Relaxed structures from a DFT study of the reaction Al(CH3)3(g) + H* → Al(CH3)2* + CH4(g) (exchange with a surface group; the molecule's C atom bonds to the surface group's H atom, and the rest of the molecule stays on the surface) at a surface N adatom on H-covered InN(0001)-2×2 with N adatoms

They can include metastable forms and reference structures, such as a clean host or a free molecule. Learned potentials proposed many of the starting structures, and made any amorphous part.

A slab (AlB3C3F9H24In48N51), relaxed in r2SCAN+rVV10 with the first 45 atoms held:
139
Lattice="12.2549 0 0 -6.1275 10.6131 0 0 0 30" pbc="T T F"
F 3.507 1.156 6
F 9.5 2.459 6
F -0.753 3.46 6
F -2.62 4.693 6
F 3.373 5.997 6
F 5.375 6.998 6
F 3.507 8.231 6
F -2.754 9.535 6
F -0.753 10.536 6
B 4.085 0 6.457
B -2.042 3.538 6.457
B 4.085 7.075 6.457
H 10.213 0 6.987
H 1.021 1.769 6.987
H 7.149 1.769 6.987
H 4.085 3.538 6.987
H 1.021 5.307 6.987
H 7.149 5.307 6.987
H -2.043 7.075 6.987
H -5.106 8.844 6.987
H 1.021 8.844 6.987
N 4.085 0 7.997
N 10.213 0 7.997
N 1.021 1.769 7.997
N 7.149 1.769 7.997
N -2.042 3.538 7.997
N 4.085 3.538 7.997
N 1.021 5.307 7.997
N 7.149 5.307 7.997
N -2.043 7.075 7.997
N 4.085 7.075 7.997
N -5.106 8.844 7.997
N 1.021 8.844 7.997
In 2.042 0 8.685
In 8.17 0 8.685
In -1.021 1.769 8.685
In 5.106 1.769 8.685
In 2.042 3.538 8.685
In 8.17 3.538 8.685
In -1.021 5.307 8.685
In 5.106 5.307 8.685
In -4.085 7.075 8.685
In 2.042 7.075 8.685
In -1.021 8.844 8.685
In 5.106 8.844 8.685
N 8.166 0.004 10.836
N 5.111 1.781 10.834
N 11.216 1.766 10.84
N 2.054 3.558 10.842
N -1.013 5.317 10.834
N 5.091 5.306 10.846
N -4.079 7.074 10.836
N 2.049 7.062 10.846
N 5.107 8.846 10.838
N -4.079 10.596 10.84
N 8.158 3.529 10.85
N -1.023 8.83 10.85
In 4.103 0.011 11.537
In 1.02 1.766 11.48
In -2.042 3.559 11.537
In 7.132 5.305 11.53
In 1.029 8.828 11.53
In 7.132 1.766 11.574
In 4.105 3.532 11.579
In 1.006 5.32 11.579
In -2.037 7.06 11.574
In 4.09 7.084 11.575
In 7.137 8.839 11.553
In 4.086 10.601 11.553
N 1.016 1.759 13.599
N 4.125 0.028 13.706
N 7.115 1.759 13.736
N 4.119 3.517 13.744
N -2.039 3.586 13.706
N 0.986 5.326 13.744
N 7.109 5.307 13.664
N -2.034 7.042 13.736
N 1.042 8.81 13.664
N 7.135 8.84 13.704
N 4.088 10.6 13.704
N 4.106 7.111 13.754
In 2.051 0.018 14.316
In -1.01 1.785 14.316
In 2.029 3.514 14.299
In 8.15 3.557 14.356
In 8.151 7.05 14.365
In -0.994 8.837 14.356
In 2.03 10.584 14.364
In 5.1 5.318 14.452
In 2.055 7.076 14.452
In 5.127 8.881 14.514
In 5.108 1.763 14.561
In -1.027 5.305 14.561
N 2.059 0.052 16.429
N -0.984 1.809 16.429
N 2 3.465 16.389
N 8.11 3.585 16.474
N 8.117 7.009 16.484
N -0.95 8.816 16.474
N 2.011 10.534 16.483
N 5.071 5.327 16.609
N 2.078 7.055 16.609
N 5.177 8.967 16.753
N 5.111 1.756 16.888
N -1.035 5.304 16.888
In 1.009 1.748 17.215
In 10.142 0.172 17.255
In 7.312 1.752 17.298
In 10.109 3.411 17.289
In 3.946 3.622 17.297
In 1.163 5.229 17.297
In 7.12 5.294 17.334
In -2.139 7.209 17.298
In 1.025 8.814 17.334
In -4.923 8.869 17.255
In -2.101 10.46 17.289
In 4.119 7.135 17.376
N 9.201 1.772 18.531
N -3.066 8.854 18.531
N 2.599 4.503 18.931
H 1.028 1.78 18.986
H 7.188 5.284 19.092
H 0.981 8.868 19.091
H 2.098 3.633 19.158
H 9.207 1.763 19.55
C 4.143 7.176 19.577
H -3.077 8.856 19.55
H 4.711 6.304 19.929
H 3.104 7.236 19.929
H 4.644 8.04 20.017
Al 2.999 5.207 20.602
H 5.309 4.079 20.923
H 0.87 6.652 20.901
C 1.489 6.019 21.546
C 4.45 4.309 21.562
H 0.832 5.24 21.949
H 4.098 3.358 21.975
H 4.826 4.895 22.405
H 1.8 6.634 22.395

A slab (AlB3C2F9H20In48N51), relaxed in r2SCAN+rVV10 with the first 45 atoms held:
134
Lattice="12.2549 0 0 -6.1275 10.6131 0 0 0 30" pbc="T T F"
F 3.507 1.156 6
F 9.5 2.459 6
F -0.753 3.46 6
F -2.62 4.693 6
F 3.373 5.997 6
F 5.375 6.998 6
F 3.507 8.231 6
F -2.754 9.535 6
F -0.753 10.536 6
B 4.085 0 6.457
B -2.042 3.538 6.457
B 4.085 7.075 6.457
H 10.213 0 6.987
H 1.021 1.769 6.987
H 7.149 1.769 6.987
H 4.085 3.538 6.987
H 1.021 5.307 6.987
H 7.149 5.307 6.987
H -2.043 7.075 6.987
H -5.106 8.844 6.987
H 1.021 8.844 6.987
N 4.085 0 7.997
N 10.213 0 7.997
N 1.021 1.769 7.997
N 7.149 1.769 7.997
N -2.042 3.538 7.997
N 4.085 3.538 7.997
N 1.021 5.307 7.997
N 7.149 5.307 7.997
N -2.043 7.075 7.997
N 4.085 7.075 7.997
N -5.106 8.844 7.997
N 1.021 8.844 7.997
In 2.042 0 8.685
In 8.17 0 8.685
In -1.021 1.769 8.685
In 5.106 1.769 8.685
In 2.042 3.538 8.685
In 8.17 3.538 8.685
In -1.021 5.307 8.685
In 5.106 5.307 8.685
In -4.085 7.075 8.685
In 2.042 7.075 8.685
In -1.021 8.844 8.685
In 5.106 8.844 8.685
N 8.178 0.013 10.836
N 5.111 1.775 10.834
N 11.221 1.76 10.847
N 8.169 3.522 10.846
N 2.049 3.55 10.836
N -1.018 5.314 10.835
N 5.095 5.298 10.848
N -4.077 7.089 10.836
N 2.04 7.061 10.847
N -1.033 8.835 10.847
N 5.111 8.853 10.835
N -4.087 10.597 10.846
In 4.092 0.013 11.547
In 1.019 1.766 11.505
In -2.035 3.551 11.549
In 7.151 5.305 11.503
In 4.092 7.091 11.545
In 1.02 8.844 11.506
In 7.132 1.769 11.573
In 4.093 3.521 11.571
In 1.003 5.307 11.573
In -2.034 7.06 11.575
In 7.131 8.844 11.575
In 4.093 10.598 11.574
N 1.02 1.768 13.629
N 7.155 5.31 13.627
N 1.021 8.849 13.63
N 4.103 0.034 13.717
N 7.115 1.77 13.735
N 4.102 3.504 13.733
N -2.022 3.573 13.721
N 0.984 5.308 13.736
N -2.024 7.043 13.738
N 4.102 7.113 13.716
N 7.113 8.843 13.738
N 4.102 10.58 13.737
In 5.129 5.312 14.338
In 2.035 0.02 14.358
In -1.002 1.771 14.357
In 2.029 3.517 14.356
In 8.163 3.559 14.358
In 2.033 7.098 14.353
In 8.161 7.056 14.367
In -1.001 8.849 14.356
In 2.031 10.595 14.366
In 5.107 1.764 14.565
In -1.021 5.305 14.573
In 5.106 8.843 14.57
N 2.015 0.05 16.476
N -0.97 1.768 16.473
N 2.008 3.48 16.472
N 8.147 3.59 16.477
N 5.171 5.312 16.452
N 8.148 7.027 16.483
N 2.013 7.134 16.473
N -0.967 8.851 16.473
N 2.012 10.568 16.482
N 5.109 1.771 16.886
N -1.011 5.308 16.907
N 5.106 8.842 16.902
In 10.128 0.143 17.304
In 1.015 1.765 17.303
In 7.313 1.775 17.305
In 10.135 3.398 17.305
In 4.007 3.682 17.266
In 1.209 5.308 17.29
In 7.146 5.308 17.296
In 4 6.924 17.285
In -2.118 7.223 17.305
In -4.939 8.845 17.304
In 1.016 8.849 17.307
In -2.124 10.477 17.304
N 9.192 1.774 18.554
N 3.095 5.291 18.564
N -3.061 8.85 18.553
H 1.006 1.792 19.063
H 7.076 5.312 19.058
H 1.011 8.835 19.065
H 9.189 1.773 19.573
H -3.058 8.852 19.572
H 3.601 2.436 20.314
H 5.192 3.193 20.345
Al 3.377 5.003 20.316
C 4.176 3.259 20.755
H 2.401 7.178 21.291
C 2.99 6.344 21.68
H 4.256 3.055 21.827
H 3.919 6.763 22.083
H 2.453 5.923 22.535
